r2SCAN+rVV10 gives Si2H6 adsorbed on α-quartz SiO2(0001) with 9.7 geminal silanols per nm² (coverage 0.70 per nm², intact) (remark: this method missed its lab check) an adsorption energy (negative if bound) of -0.32 eV.